Computed values

Compound & Space group & System & Functional & Remark & Initial-state ΔEB(C 1s) w.r.t. perfect crystal (avg. of 3 atoms at r = 2.1 Å from defect center, lower-valued of 2 site types at this r) [eV] & Initial-state C 1s core-level binding energy shift relative to the pristine crystal for an atom 2.1 Å from the defect center (higher value of 2 inequivalent site types at that distance) [eV] & Defect-induced change in the 1s binding energy of one carbon atom 3.0 Å from the center of the defect (initial-state model, relative to the perfect crystal) [eV] & Average change in carbon 1s binding energy from its perfect-crystal value for 2 atoms 3.6 Å from the defect center (initial-state approximation) [eV] \\
\hline
4H-carborundum & P6_3mc & Hf substitutional on Si, 4H, q = 0, Si site (4 × C at 1.88–1.89 Å) & r2SCAN meta-GGA & such values missed their lab check & -0.56 & -0.49 & 0.32 & 0.08 \\